Within r2SCAN+rVV10//rev-vdW-DF2, the reaction MoH2(EtCp)2* → MoH(EtCp)2* + H* on Mo(110) precovered with 9.1 NH per nm² (1.75 nm² cell) (remark: the same calculation in rev-vdW-DF2 missed its lab check on clean surfaces' barriers; the layer rearranges into a higher form than its reference, and a lower one may exist; an adsorbate's ring lies on the surface, and has nearly left its metal; the layer has a lower arrangement that the search missed; the barrier may be far too high, as the path may not begin at the reactant's lowest pose) is found to have an activation barrier relative to the adsorbed reactant of 0.37 eV.

A surface Co atom (bonded to H and 9 Co; level with the adsorbate-free surface's top heavy atom; one of 3 alike) beside the adsorbed product of the step SiHMe3 → SiMe3* + H* on bare Co(0001) slab (coverage 1.19 per nm²) was studied in r2SCAN+rVV10 (remark: the product may have lower forms), where its d_Co-H equals 1.73 Å, its smallest bonded Co–Co distance equals 2.41 Å and its length of the longest cobalt–cobalt bond equals 2.47 Å.

The vacancy-H pair (V_Al–Hᵢ) in theta-Al₂O₃ (charge -1, spin 1/2, on the Al site with 4 O at a mean 1.77 Å, about Cs symmetry, nucleus: Al with 6 O at 1.85 to 2.04 Å, 1.89 Å from the atom with the most spin, mean of 2 alike) was studied in HSE06, where its e²qQ/h of ²⁷Al equals 3.43 MHz, its EFG asymmetry (Vxx − Vyy)/Vzz equals 0.21, its Voronoi spin population of the atom equals -0.005 electrons, its s-orbital spin population in the atom's PAW sphere equals -0.003 electrons, its p-projected spin magnetization within the atom's PAW sphere equals -0.005 electrons and its integrated d spin density inside the atomic PAW sphere equals -0.001 electrons.

Within HSE06 on r2SCAN geometries, an O atom (bonded to 2 In, 1 Ga and 1 Zn; 3.40 Å from the defect) at an O vacancy holding two H (charge +2; as one H on metal and a hydroxyl; the missing O was bonded to 4 In; nearest metals In at 2.1 Å, In at 2.3 Å, In at 2.3 Å, In at 2.6 Å and Ga at 3.5 Å) in amorphous In-Ga-Zn oxide (In:Ga:Zn = 3:1:2) (remark: such values missed their lab check; a learned potential made the glass) is found to have a C_Q (e²qQ/h) of ¹⁷O of 1.35 MHz.

Within HSE06, Mg on Al's site next to interstitial H in wurtzite AlN (space group P63mc) (charge -1, spin 1/2, about Cs symmetry, nucleus: H with 3 Al at 1.97 to 2.06 Å and 3 N at 2.07 to 2.14 Å, part of the defect and with the most spin) (remark: this charge is never the stable one) is found to have a ¹H A-tensor principal component of least magnitude of 1110 MHz, a ¹H principal hyperfine coupling constant (intermediate in magnitude) of 1112 MHz and a ¹H A-tensor principal component of greatest magnitude of 1115 MHz.

Within PBEsol on HSE06 geometries, a Si vacancy with added 2 H (charge 0; 3.4 Å into the Si from the interface; nearest its centre are H at 1.0 Å, H at 1.1 Å and Si at 2.4 Å) in a stack of (001)Si/SiO₂ structure (model no. 3) (remark: atoms' shifts narrowly missed their lab check; one small model of the interface) is found to have an initial-state ΔBE(Si 2p) due to the defect (single atom, higher ΔBE of 2 site types 3.6 Å from defect center) of 0.36 eV, an initial-state Si 2p binding energy shift due to the defect, for a single atom 3.7 Å from the defect centre of -0.09 eV, an initial-state Si 2p core-level shift (CLS) in binding energy due to the defect for a single atom at 3.8 Å from its centre (lower in value of 2 inequivalent sites there) of -0.16 eV, an initial-state ΔBE(Si 2p) due to the defect (single atom, higher ΔBE of 2 site types 3.8 Å from defect center) of -0.01 eV, an initial-state O 1s binding energy shift due to the defect, for a single atom 3.8 Å from the defect centre of -0.01 eV and an initial-state Si 2p binding energy shift due to the defect, for a single atom 4.0 Å from the defect centre of -0.09 eV.

Within r2SCAN ΔSCF on r2SCAN+rVV10 geometries, a surface Zn atom (bonded to 4 O; 1.4 Å below the adsorbate-free surface's top heavy atom) beside the adsorbed product of the step OH* + NH3 → NH2* + H2O on hydroxylated wurtzite ZnO(0001) (5.6 bridging OH/nm²) (coverage 0.92 per nm²) (remark: the slab has an unscreened polarization field; the product may have lower forms) is found to have a Zn 2p3/2 final-state shift vs. the substrate line of 0.19 eV.

Within binary-encounter-Bethe (BEB) theory on Hartree-Fock orbitals with an ωB97M-V threshold, gaseous RuMe(CO) (name: carbonyl(methyl)ruthenium) (remark: not checked against measurements) is found to have a total EI cross section (8 eV) of 0.0297 Å² and a total EI cross section (10 eV) of 0.291 Å².